According to DFT-PBEsol, TaAg2Ga3 [P4mm] has a ΔEf of 0.02 eV per atom.
According to DFT-r2SCAN, B3GaAlSb5 [R3m] has a ΔEf of 0.27 eV per atom.
According to TPSS, InZr2Ti [P4/mmm] (remark: doubtful: it includes the strain energy of another functional's geometry) has a ΔEf of -0.16 eV per atom.
According to PET-OMat-S (machine-learned potential), CuPdAu7 [P312] has a ΔEf of -0.05 eV per atom.
At the PET-OMat-S (machine-learned potential) level, ScAu4Sn [P6/mmm] shows a ΔEf of -0.39 eV per atom.
According to DFT-PBEsol, ZrZn2Ge [P4/mmm] has a ΔEf of -0.44 eV per atom.
According to r2SCAN-L, Cu3ScAl2O6 [C2/m] (remark: doubtful: it includes the strain energy of another functional's geometry) has a ΔEf of -2.31 eV per atom.
At the BLYP level, Ba2V2O7 [C2/m] (remark: doubtful: it includes the strain energy of another functional's geometry) shows a ΔEf of -2.96 eV per atom.
At the SCAN+rVV10 level, CdZnSnSe4 [I-4] shows a ΔEf of -0.55 eV per atom.
At the DFT-PBEsol level, CoGaSn [F-43m] shows a ΔEf of -0.16 eV per atom.
According to rVV10, GeSbTe3 [R3m] has a ΔEf of -0.07 eV per atom.
According to N12, Hg2SnPbP4 [I-4] has a ΔEf of 0.15 eV per atom.